Simulation summary

Crystal	System	Functional	Remark	Result
the gas-phase ligand exchange InF3 + Al(C2H5)3 → In(C2H5)F2 + Al(C2H5)2F	-	PBE0-D3(BJ)//ωB97X-D3(BJ)	not checked against measurements	enthalpy change of the reaction at 298 K -170.8 kJ/mol
gas-phase reaction MoCpH(CO)3 + NH3 → MoCp(NH2)(CO)3 + H2	-	ωB97M-V//PBE0-D3(BJ)	not checked against measurements	reaction enthalpy ΔH_r at T = 298 K 92.0 kJ/mol; Gibbs free energy of reaction at 298 K and 1 bar 104 kJ/mol; Gibbs free energy of reaction at 500 K and 1 bar 112 kJ/mol; Gibbs free energy of reaction at 700 K and 1 bar 118 kJ/mol
the gas-phase ligand exchange Ru(EtCp)(dmpd) + AlH3 → RuH(EtCp) + AlH2(dmpd)	dmpd: 2,4-dimethylpentadienyl	PBE0-D3(BJ)//ωB97X-D3(BJ)	not checked against measurements	enthalpy change of the reaction at 298 K 224.5 kJ/mol
gas-phase reaction Y(NEt2)3 → YH(NEt2)2 + EtN=CHMe	-	ωB97M-V//PBE0-D3(BJ)	not checked against measurements	reaction enthalpy ΔH_r at T = 298 K 181.4 kJ/mol; Gibbs free energy of reaction at 298 K and 1 bar 119 kJ/mol; Gibbs free energy of reaction at 500 K and 1 bar 73 kJ/mol; Gibbs free energy of reaction at 700 K and 1 bar 27 kJ/mol
gas-phase reaction ZrCp2(OiPr)2 → ZrCp2H(OiPr) + Me2CO	-	r2SCAN-D4//PBE0-D3(BJ)	not checked against measurements	reaction enthalpy ΔH_r at T = 298 K 179.4 kJ/mol
SiH2Cl2 + SiF2 → SiH2ClSiClF2 (insertion, gas phase)	-	PBE0-D3(BJ)//ωB97X-D3(BJ)	-	enthalpy change of the reaction at 298 K -143.8 kJ/mol
gas-phase reaction TeH(nPr) → TeH2 + propene	-	ωB97M-V//PBE0-D3(BJ) in PySCF	not checked against measurements	reaction enthalpy ΔH_r at T = 298 K 81.8 kJ/mol
gas-phase reaction Al(acac)(CH3)2 → Al(CH3)2 + acac	acac: acetylacetonate	r2SCAN-D4//PBE0-D3(BJ)	not checked against measurements	reaction enthalpy Δ_rH at T = 298 K 562.4 kJ/mol